DFT results

- WC (space group P-6m2), randomly placed H atoms on C sites, 11.8 per 100 lattice sites, or 24% of the C sites: r2SCAN on PBEsol geometries (remark: not fully relaxed) DOS at E_F 0.32 states/(eV atom)
- CoSi (space group P2_13, cubic), suspended (100)-oriented film, 1.1 nm in thickness,, 20 atomic layers, both surfaces ending in Co/Si, truncated 0.87 Å above the next Co/Si layer, ordered top-side O adsorbate layer, 5.2 × 10¹⁴ atoms/cm²: r²SCAN (remark: magnetic here, unlike the bulk, perhaps spuriously) DOS at E_F per conductor atom 0.286 states/(eV atom)
- CoSi2 (space group Fm-3m, cubic), suspended (100)-oriented film, 0.71 nm in thickness,, ordered array of 7.1 chlorine adatoms per nm² on the upper face of 5 atomic layers ending in silicon on both sides: PBEsol on rescaled r2SCAN geometries DOS at E_F per conductor atom 0.413 states/(eV atom)
- TaN (space group Fm-3m, cubic), randomly distributed substitutional O on N sites, N-site fraction 12%, overall site fraction 5.8/100: r2SCAN on PBEsol geometries (remark: the perfect host distorts too; many defects may have changed form on relaxing; a cell changed shape, which a film might not allow; not fully relaxed) DOS at E_F 0.28 states/(eV atom)
- Cu (space group Fm-3m, cubic), free-standing [110] nanowire (d = 0.48 nm), 4-atom repeat unit: RPBE on rescaled r2SCAN geometries DOS at E_F 0.292 states/(eV atom)
- Al (space group Fm-3m, cubic), free-standing [100] nanowire (d = 0.87 nm), 15-atom repeat unit: r²SCAN DOS at E_F 0.503 states/(eV atom)
- MoP (space group P-6m2, hexagonal), free-standing [2-1-10] nanowire (d = 0.48 nm), 4-atom Mo2P2 repeat unit: r²SCAN (remark: another spin state competes) DOS at E_F 0.917 states/(eV atom)
- Rh (space group Fm-3m, cubic), suspended (100)-oriented film, 2.28 nm in thickness,, thickness of 12 atomic planes: PBEsol + non-self-consistent spin-orbit coupling on rescaled r2SCAN geometries DOS at E_F 1.41 states/(eV atom)
- WSi2 (space group I4/mmm, tetragonal), randomly distributed substitutional P on Si sites, Si-site fraction 18%, overall site fraction 12.2/100: LDA on PBEsol geometries DOS at E_F 0.23 states/(eV atom)
- CoAl (space group Pm-3m), free-standing 0.73 nm thick (111) film, 9 atomic layers, both faces Al-terminated: RPBE on rescaled PBEsol geometries DOS at E_F 0.528 states/(eV atom)
- Mo (space group Im-3m, cubic), suspended (110)-oriented film, 1.12 nm in thickness,, 5-atomic-layer slab, ordered Cl adsorption on the top side at a coverage of 7.1 × 10¹⁴ atoms/cm²: RPBE on rescaled r2SCAN geometries DOS at E_F per conductor atom 0.685 states/(eV atom)
- RuAl (space group Pm-3m, cubic), random distribution of ruthenium vacancies, Ru-site fraction 6%, overall site fraction 2.8/100: LDA on PBEsol geometries DOS at E_F 0.79 states/(eV atom)
- NiSi (space group Pnma, orthorhombic), suspended (010)-oriented film, 1.17 nm in thickness,, 7-atomic-layer slab, ordered O adsorption on the top side at a coverage of 3.5 × 10¹⁴ atoms/cm²: RPBE on rescaled r2SCAN geometries DOS at E_F per conductor atom 0.371 states/(eV atom)
- Ru (space group P6_3/mmc, hexagonal), suspended (10-10)-oriented film, 3.05 nm in thickness,, atomic layers: 26, termination: Ru (both surfaces), as-cut outer layer spacing: 0.78 Å: PBEsol on rescaled r2SCAN geometries (remark: functionals differ widely on its moments) DOS at E_F 0.901 states/(eV atom)
- MoSi2 (space group I4/mmm, tetragonal), suspended (110)-oriented film, 0.68 nm in thickness,, thickness of 3 atomic planes: RPBE on rescaled r2SCAN geometries DOS at E_F 0.559 states/(eV atom)
- amorphous Mo54Si36C10, melt-quenched: PBEsol (remark: a learned potential made the glass) density of states at the Fermi energy N(E_F) 0.57 states/(eV atom)
- IrAl (space group Pm-3m, cubic), free-standing [100] nanowire (d = 1.85 nm), 60-atom Al30Ir30 repeat unit: r²SCAN DOS at E_F 0.335 states/(eV atom)
- TiSi (space group Pnma, orthorhombic), randomly distributed O interstitials, defect-to-lattice-site ratio 3.1:100: PBEsol DOS at E_F 0.34 states/(eV atom)
- W (space group Im-3m), free-standing 1.28 nm diameter [110] nanowire, 36 atoms per repeat: RPBE on rescaled r2SCAN geometries DOS at E_F 0.868 states/(eV atom)
- Ni5Al3 (space group Cmmm, orthorhombic), random distribution of aluminum vacancies, Al-site fraction 17%, overall site fraction 6.2/100: r2SCAN on PBEsol geometries DOS at E_F 0.38 states/(eV atom)
- Al3Zr (space group I4/mmm, tetragonal), randomly distributed O interstitials, Strukturbericht D023, 12.0 defects/100 lattice sites: PBEsol DOS at E_F 0.33 states/(eV atom)
- Mo3Si (space group Pm-3n, cubic), disorder due to antisite defects, degree of long-range order η = 0.50, 1 for perfect order, 0 for a random alloy: LDA on PBEsol geometries DOS at E_F 0.64 states/(eV atom), total energy per atom referenced to the perfect lattice 0.240 eV per atom
- Ru2Al3 (space group I4/mmm, tetragonal), randomly distributed O interstitials, defect-to-lattice-site ratio 12.0:100: LDA on PBEsol geometries (remark: a cell changed shape, which a film might not allow) DOS at E_F 0.31 states/(eV atom)
- NiAl (space group Pm-3m, cubic), randomly distributed C interstitials, c = 11.8/100 per lattice site, initialized at the position found in a DFT site search: PBEsol (remark: the interstitials may not be on their most stable site; many interstitials left their starting site; the lattice partly rebuilt itself on relaxing; a cell changed shape, which a film might not allow; not fully relaxed) DOS at E_F 0.37 states/(eV atom)